First-principles data

Calculations on the reaction [C5H7O2]* + MoO2Cl2 → Cl* + [C5H7O2]MoO2Cl* at a full inhibitor layer of acetylacetone (enol) (bound by Hacac + OH* → C5H7O2* + H2O; 2.0 per nm²), less one molecule per cell, on a-TiO2 (4.1 OH/nm²) (surface cell area 1.46 nm², p = 10 Pa) with transition-state theory on ωB97M-V//r²SCAN+rVV10 (remark: not checked against measurements; one patch of a glass that a learned potential made; the product can fall back, so it assumes a further step that takes 1 s; with estimated vibrations) yield a log10 of the net rate per site in s⁻¹ at 250 °C, ignoring competing reactions of -4.4, a log10 of the net rate per site in s⁻¹ at 400 °C, ignoring competing reactions of -6.4 and a log10 of the net rate per site in s⁻¹ at 550 °C, ignoring competing reactions of -7.6.